Computed values

With DD-r2SCANH with spin-orbit coupling, we obtain for MgSn(BO3)2 (space group R-3c) an Eg^dir − Eg (DD-r2SCANH) of 0.05 eV.
Calculations on cooperite (platinous sulfide) with DD-r2SCANH with spin-orbit coupling yield an Eg^dir − Eg (DD-r2SCANH) of 0.08 eV.